Calculated properties

Q: What does r2SCAN give for Rb3K2CuP2 (R-3m)?
A: The B_0 is 21 GPa.

Q: What does MACE-MPA-0 (machine-learned potential) give for Ca2 Cu3 O5 (Cmmm, #65)?
A: The B_0 is 112 GPa.

Task: estimate the PET-OMat-S (machine-learned potential) result for ordered YP0.8Sb0.2 (R-3m, #166).
Answer: B_0 77 GPa

Task: estimate the PET-OMat-S (machine-learned potential) result for NiCuTe (P4/nmm).
Answer: B_0 97 GPa

Q: What does EAM (force field) give for Co2Cu2Al (R-3m)?
A: The B_0 is 108 GPa.

Q: What does SevenNet-l3i5 (machine-learned potential) give for lithium orthotantalate (Pmn21, #31)?
A: The B_0 is 58 GPa.

Q: What does rev-vdW-DF2 give for Ag2N2C2SO (Pm)?
A: The B_0 is 15 GPa.

Q: What does r2SCAN give for Au1 Nb10 Pt1 (P-1, #2)?
A: The B_0 is 192 GPa.

Q: What does PBEsol give for Pd1 Rh2 (I4/mmm, #139)?
A: The B_0 is 258 GPa.

Q: What does MACE-MPA-0 (machine-learned potential) give for Hf6 In1 Pb1 Zn4 (I4/mmm, #139)?
A: The B_0 is 103 GPa.

Task: estimate the PET-MAD-S 1.6 (machine-learned potential) result for Ir1 Ta4 (I4/m, #87).
Answer: B_0 168 GPa

Q: What does SevenNet-0 (machine-learned potential) give for Ag2 Rh1 Zr1 (I4/mmm, #139)?
A: The B_0 is 148 GPa.

Task: estimate the PET-MAD-S 1.6 (machine-learned potential) result for ordered Ba1.5Sr0.5Zn4AlSn3 (Fmm2, #42).
Answer: B_0 50 GPa

Task: estimate the PBEsol result for ZnHgSe2 (Cm).
Answer: B_0 56 GPa

Task: estimate the HSE06 result for Ba2 Mg3 O6 Sr1 (C2, #5).
Answer: B_0 88 GPa

Task: estimate the PET-OMAD-S (machine-learned potential) result for Pt1 Sc1 Zn1 (P-62m, #189).
Answer: B_0 124 GPa